RPBE//r2SCAN+rVV10 predicts that the reaction OH(surface) + HCl(g) → Cl(surface) + H2O(g) on α-quartz SiO2(0001) with 9.7 geminal silanols per nm², after replacing 3.5 OH per nm² by Cl (1.44 nm² cell) (remark: not checked against measurements) has a mean reaction energy between zero coverage and this coverage of 0.48 eV and a mean ΔE_rxn from 0.7 nm⁻² up to this coverage of 0.48 eV. HSE06 ΔSCF on r2SCAN geometries predicts that an O atom (neighbours Ga at 1.85 Å (which has 4 O), In at 2.06 Å (5 O), In at 2.14 Å (6 O)) in amorphous InGaZnO₄ generated with a cooling rate of 270 K/ps (pristine structure from quench run 5) (remark: not checked against measurements; a learned potential made the glass) has an O 1s BE shift vs. mean O BE of the defect-free film of 0.01 eV. optB88-vdW//r2SCAN+rVV10 predicts that the reaction Si-H* + SiH3Me → Si-SiH2Me* + H2 (SiH3Me = methylsilane) on Si(100)-(2×1), with one H on each dimer atom (1.18 nm² cell) (remark: not checked against measurements) has a ΔE_rxn (separated reactants → adsorbed products) of -0.35 eV, an E(separated products) − E(separated reactants) of -0.29 eV and a desorption energy of the gaseous by-product of 0.06 eV. transition-state theory on rev-vdW-DF2//r2SCAN+rVV10 gives the reaction EtSH → SEt* + H* (by S-H scission; EtSH = ethanethiol) on a-HfO₂ with a surface OH coverage of 6.7 per nm² (1.19 nm² supercell, gas pressure 10 Pa) (remark: this method missed its lab check on sticking probabilities; one patch of a glass that a learned potential made; other bonds change too; with estimated vibrations) a common logarithm of the forward reaction rate coefficient (per second, from the adsorbed state) at 250 °C of 9.4. ωB97M-V without VV10//ωB97X-D3(BJ) gives gaseous Sb(NMe2)2 (name: bis(dimethylamido)antimony) (remark: not checked against measurements) a mean static electronic polarizability volume α′ of 17.7 Å^3. rev-vdW-DF2 predicts that the reaction CH2C(C)CH* → CH2CC* + CH* on Ru(0001) precovered with 3.9 O per nm² (1.02 nm² cell) has a length of the breaking C-C bond at the TS of 1.90 angstrom, a TS imaginary mode frequency with a frozen slab (absolute value) of 420 cm^-1, a net Bader charge on the adsorbate in the activated complex of -0.88 e and a ZPE(TS) − ZPE(reactant state) of -0.08 eV. r2SCAN-D4//ωB97X-D3(BJ) predicts that Si⁺ production in the gas phase through e⁻ + SiI → Si⁺ + I + 2e⁻ (remark: not checked against measurements) has an E_th (thermochemical, 0 K) of 11.43 eV.